* aqueous conversion of [Pt(C5H7O2)(OH)3(H2O)2] (octahedral, singlet, ligand bound by 1 C) to [Pt(C5H7O2)(OH)3(H2O)] (octahedral, singlet, ligand bound by 2 carbonyl O), balanced by liquid water; ligand, in any protonation state: acetylacetonate: PBE0-D3(BJ)/SMD//B3LYP-D4 with no outer waters (remark: not checked against measurements) standard Gibbs energy change at 25 °C -25.0 kJ/mol
* aqueous conversion of [Hg(C2HO4)(H2O)5]⁺ (octahedral, singlet, ligand bound by 1 carboxyl O, protonated at carboxyl O) to [Hg(C2HO4)(H2O)3]⁺ (trigonal bipyramidal, singlet, ligand bound by 2 carboxyl O, protonated at carboxyl O), balanced by liquid water; ligand, in any protonation state: oxalate: r²SCAN-D4/SMD//B3LYP-D4 with no outer waters (remark: not checked against measurements) standard Gibbs energy change at 25 °C 6.0 kJ/mol
* aqueous conversion of [Mo(C2H5O7P2)(OH)(H2O)3]⁻ (octahedral, quartet, ligand bound by 2 phosphoryl O, protonated at alcohol O and phosphoryl O) to [Mo(C2H4O7P2)(H2O)4]⁻ (octahedral, quartet, ligand bound by 2 phosphoryl O, protonated at alcohol O), balanced by liquid water; ligand, in any protonation state: 1-hydroxyethane-1,1-diphosphonate: LC-ωPBE-D3(BJ)/SMD//B3LYP-D4 with no outer waters (remark: not checked against measurements) standard Gibbs energy change at 25 °C 4.6 kJ/mol
* aqueous conversion of [Pb(C3H3O4)(H2O)3]⁺ (roughly square pyramidal, singlet, ligand bound by 2 carboxyl O, protonated at carboxyl O) to [Pb(C3H3O4)(H2O)2]⁺ (seesaw, singlet, ligand bound by 2 carboxyl O, protonated at carboxyl O), balanced by liquid water; ligand, in any protonation state: malonate: PBE0-D3(BJ)/SMD//B3LYP-D4 with no outer waters (remark: not checked against measurements) standard Gibbs energy change at 25 °C -1.4 kJ/mol
* aqueous conversion of [Ga(C6H15NO3)(H2O)5]³⁺ (octahedral, singlet, ligand bound by 1 alcohol O, protonated at alcohol O ×2 and amine N) to [Ga(C6H16NO3)(OH)(H2O)4]³⁺ (octahedral, singlet, ligand bound by 1 alcohol OH, protonated at alcohol O ×2, amine N and coordinated alcohol O), balanced by liquid water; ligand, in any protonation state: triethanolamine: r²SCAN-D4/SMD//B3LYP-D4 with no outer waters (remark: not checked against measurements) standard Gibbs energy change at 25 °C 13.2 kJ/mol
* aqueous conversion of [Ag(C2HO4)(H2O)2] (T-shaped, singlet, ligand bound by 1 carboxyl O, protonated at carboxyl O) to [Ag(C2HO4)(H2O)] (T-shaped, singlet, ligand bound by 2 carboxyl O, protonated at carboxyl O), balanced by liquid water; ligand, in any protonation state: oxalate: ωB97M-V/SMD//B3LYP-D4 with 12 explicit outer waters and a learned potential's vibrations (remark: not checked against measurements; unsure by about 10 kJ/mol) standard Gibbs energy change at 25 °C 18.0 kJ/mol
* aqueous conversion of [Mn(C2O4)(OH)(H2O)3]⁻ (octahedral, sextet, ligand bound by 2 carboxyl O) to [Mn(C2O4)(OH)(H2O)2]⁻ (trigonal bipyramidal, sextet, ligand bound by 2 carboxyl O), balanced by liquid water; ligand, in any protonation state: oxalate: LC-ωPBE-D3(BJ)/SMD//B3LYP-D4 with no outer waters (remark: not checked against measurements) standard Gibbs energy change at 25 °C -7.4 kJ/mol
* aqueous conversion of [CdBr(H2O)5]⁺ (distorted octahedral, singlet) to [CdBr(H2O)4]⁺ (trigonal bipyramidal, singlet), liquid water as the balancing species: LC-ωPBE-D3(BJ)/SMD//B3LYP-D4 with no outer waters (remark: not checked against measurements) standard Gibbs energy change at 25 °C 0.3 kJ/mol
* aqueous conversion of [Fe(C8H4O4)(H2O)4]⁺ (octahedral, sextet, ligand bound by 2 carboxyl O) to [Fe(C8H5O4)(OH)(H2O)3]⁺ (octahedral, sextet, ligand bound by 2 carboxyl O, protonated at carboxyl O), balanced by liquid water; ligand, in any protonation state: phthalate: ωB97M-V/SMD//B3LYP-D4 with no outer waters (remark: not checked against measurements) standard Gibbs energy change at 25 °C 10.4 kJ/mol
* aqueous conversion of [Ce(C2H3O3)(H2O)7]²⁺ (dodecahedral, doublet, ligand bound by 1 carboxyl O, protonated at alcohol O) to [Ce(C2H3O3)(H2O)8]²⁺ (capped square antiprismatic, doublet, ligand bound by 1 carboxyl O, protonated at alcohol O), balanced by liquid water; ligand, in any protonation state: glycolate: r²SCAN-D4/SMD//B3LYP-D4 with no outer waters (remark: not checked against measurements; Ce's f orbital was held fixed, which can move it by several kJ/mol) standard Gibbs energy change at 25 °C 11.3 kJ/mol
* aqueous conversion of [RuO2(C2O4)(H2O)] (trigonal bipyramidal, triplet, ligand bound by 2 carboxyl O) to [RuO(C2O4)(OH)2(H2O)] (octahedral, singlet, ligand bound by 2 carboxyl O), balanced by liquid water; ligand, in any protonation state: oxalate: ωB97M-V/SMD//B3LYP-D4 with no outer waters (remark: not checked against measurements) standard Gibbs energy change at 25 °C 3.5 kJ/mol
* aqueous conversion of [Mg(NO3)(OH)(H2O)4] (octahedral, singlet, ligand bound by 1 O) to [Mg(NO3)(OH)(H2O)3] (octahedral, singlet, ligand bound by 2 O), balanced by liquid water; ligand, in any protonation state: nitrate: r²SCAN-D4/SMD//B3LYP-D4 with no outer waters (remark: not checked against measurements) standard Gibbs energy change at 25 °C -1.5 kJ/mol
* the aqueous conversion of [Pb(CH2N5)(OH)(H2O)3] (roughly square pyramidal, singlet, ligand bound by 1 ring N) to [Pb(CH2N5)(OH)(H2O)] (trigonal pyramidal, singlet, ligand bound by 1 ring N), balanced by liquid water; ligand, in any protonation state: 5-aminotetrazolate: ωB97M-V/SMD//B3LYP-D4 with no outer waters (remark: not checked against measurements) standard Gibbs energy change at 25 °C -13.0 kJ/mol
* aqueous conversion of [Bi(C3H4N2)2(H2O)6]³⁺ (distorted dodecahedral, singlet, ligand bound by 2 ring N, protonated at ring N ×2) to [Bi(C3H4N2)2(H2O)4]³⁺ (octahedral, singlet, ligand bound by 2 ring N, protonated at ring N ×2), balanced by liquid water; ligand, in any protonation state: pyrazole: r²SCAN-D4/SMD//B3LYP-D4 with no outer waters (remark: not checked against measurements) standard Gibbs energy change at 25 °C 6.0 kJ/mol
* aqueous conversion of [VO(H2PO4)(H2O)4]⁺ (distorted octahedral, doublet, ligand bound by 1 phosphoryl O, protonated at phosphoryl O ×2) to [VO(H2PO4)(H2O)3]⁺ (square pyramidal, doublet, ligand bound by 1 phosphoryl O, protonated at phosphoryl O ×2), balanced by liquid water; ligand, in any protonation state: phosphate: LC-ωPBE-D3(BJ)/SMD//B3LYP-D4 with no outer waters (remark: not checked against measurements) standard Gibbs energy change at 25 °C 2.9 kJ/mol
* aqueous conversion of [Zr(C5H8NO2)(OH)3(H2O)] (distorted octahedral, singlet, ligand bound by 1 amine N and 1 carboxyl O) to [Zr(C5H8NO2)(OH)3(H2O)2] (pentagonal bipyramidal, singlet, ligand bound by 1 amine N and 1 carboxyl O), balanced by liquid water; ligand, in any protonation state: L-prolinate: ωB97M-V/SMD//B3LYP-D4 with no outer waters (remark: not checked against measurements) standard Gibbs energy change at 25 °C 27.7 kJ/mol